Simulation summary

Compound & Symmetry & System & Functional & Median group velocity of heat-carrying phonons along the direction of highest thermal conductivity [km s⁻¹] & Median phonon scattering time for heat-carrying modes in the direction of best heat conduction [ps] \\
\hline
MgGeTeO6 & P-31c & at T = 300 K & r2SCAN & 3.1 & 10 \\